Calculated properties

With DFT-PBE, we obtain for Li2BSb [Fm-3m] (remark: doubtful) a DOS within ~0.4 eV of E_F of 0.230 states/eV per atom. With DFT-r2SCAN, we obtain for a sheet of WSTe (two layers, parallel, S over Te) (remark: doubtful) an ionization potential of 3.14 eV. Calculations on CoNiAgCuSn4 [P2/m] (1 + 1 superlattice) with PET-OMat-S (machine-learned potential) yield an arithmetic mean of the Voigt and Reuss shear moduli of 24.89 GPa, a polycrystalline Young's modulus (Hill) of 68.04 GPa and a highest zone-center phonon frequency of the computed cell of 242.2 cm^-1. Calculations on a 2D slab of BiInSeTe2 (2L, θ = 180°, Te atop In) with PBE+D3(BJ) yield an a-axis length of 4.226 Å, an average distance from each atom to its closest neighbor of 2.960 Å, a vertical distance between the top and bottom atoms of 16.75 Å and a centre-to-centre interlayer spacing of 9.820 Å. Calculations on a sheet of CdCl2 (two layers, turned 180°, Cl over Cd) with HSE06@PBE yield an ionization potential of 8.90 eV. With MACE-MPA-0 (machine-learned potential), we obtain for NiVPt [P4/nmm] (1 + 1 superlattice) an arithmetic mean of the Voigt and Reuss shear moduli of 20.93 GPa, a polycrystalline Young's modulus (Hill) of 60.02 GPa, a Poisson's ratio (Hill) of 0.434, a polycrystalline longitudinal sound velocity of 4.004 km s⁻¹, a speed of sound (shear waves, polycrystal) of 1.370 km s⁻¹ and a Debye characteristic temperature from elastic data of 187.5 K. Calculations on MgSnO3 [R3m] with rigid-ion Morse (force field) yield a volume per atom of 11.8 Å3/atom. With SCAN, we obtain for V2GaP [P6_3/mmc] a DOS within ~0.4 eV of E_F of 0.546 states/eV per atom. With PET-OMat-S (machine-learned potential), we obtain for NiFe2Co [P-6m2] a volume per atom of 11.2 Å3/atom. Calculations on a 2D slab of In2Te3 (2L, parallel, top-layer Te over bottom-layer In) with rVV10 yield a DOS within ~0.2 eV of E_F of 0.553 states/eV per atom. Calculations on ordered Si0.5Ge0.5O2 [Cmmm] (m/n superlattice, m = 1, n = 1) with WC yield a calculated energy gap of 2.64 eV. With DFT-PBE, we obtain for ordered ZnTe0.25Se0.25S0.5 [P-4m2] (m/n superlattice, m = 2, n = 2) a calculated energy gap of 0.92 eV. Calculations on TaMoW6 [R-3m] (m/n superlattice, m = 1, n = 1) with revTPSS (remark: doubtful: it includes the strain energy of another functional's geometry) yield a ΔE_f of -0.06 eV atom⁻¹. With DFT-PBEsol, we obtain for CdHgZnSe3 [P3m1] an a-axis length of 4.202 Å, a c-axis lattice parameter of 10.39 Å, a volumetric mass density of 6.431 g/cm^3, an average distance from each atom to its closest neighbor of 2.546 Å and a mean Se–neighbor distance (4 nearest neighbors) of 2.584 Å. With PBE+D3(BJ), we obtain for a 2D slab of ZrCl (180°-twisted bilayer, Cl-on-Cl stacking) an electron work function of 3.84 eV. With DFT-r2SCAN, we obtain for cubic perovskite AgTaO3 (remark: doubtful: it includes the strain energy of another functional's geometry) a ΔE_f of -2.23 eV atom⁻¹.